Computed values

Lu$_{2}$YPt$_{2}$ (space group P2$_{1}$/m) | r2SCAN meta-GGA | E$_{form}$: -1.12 eV per atom
ReNi$_{4}$Ir$_{3}$ (space group P$\bar{4}$m2) | DFT (PBE) | E$_{form}$: -0.08 eV per atom